Simulation summary

rhombohedral Y2O3 (yttria) (space group R-3c, #167) by LDA (VWN) (remark: doubtful: it includes the strain energy of another functional's geometry) => energy relative to the Ia-3 structure 51.15 meV/atom